We ran DFT-HSE06 on a Cd_Hf center in monoclinic HfO2 (P21/c, no. 14) (net spin 1 μB at charge -1 and 0 μB at charge -2) (remark: one charge is never the lowest (negative U); such energies were too low in their lab check) and found that its vertical emission energy if radiative (electron capture at charge -1) is 3.32 eV and its vertical photoionization energy (electron release from charge -2) is 5.54 eV.
When an O atom (neighbours Zn at 1.91 Å (which has 4 O), Ga at 1.92 Å (5 O), Zn at 2.00 Å (4 O), Ga at 2.09 Å (4 O); 2.44 Å from the defect) at interstitial H (charge -1; as H on metal; nearest metals Ga at 1.6 Å, Zn at 2.0 Å, Ga at 2.6 Å, Zn at 3.1 Å and In at 3.2 Å) in amorphous InGaZnO4 of low density (5.53 g/cm³) is calculated with DFT-r2SCAN (remark: not checked against measurements; a learned potential made the glass; usually not the lowest form at this charge; without the cell's charged background, about 0.2 eV higher per unit of positive charge; with the core hole its sign may differ), the initial-state O 1s binding-energy shift (relative to its element's mean in the defect-free film) is -0.28 eV and the initial-state O 1s binding-energy shift (relative to the same atom without the defect) is -0.78 eV.